Calculated properties

| Crystal | Space group | Theory | Remark | Result |
|---|---|---|---|---|
| YAuSTe | R-3m | PET-OMAD-S (machine-learned potential) | without LO-TO splitting | highest phonon wavenumber at q = 0 (without LO–TO splitting) 284 1/cm |
| Ta2TiMo9 | Immm | HSE12s | - | electronic DOS in a window of about ±0.4 eV centered on the Fermi energy 0.494 states/eV per atom; excess enthalpy over a mechanical mixture of Fm-3m TaMo3 and Fm-3m TiMo3 -4.396 meV atom⁻¹ |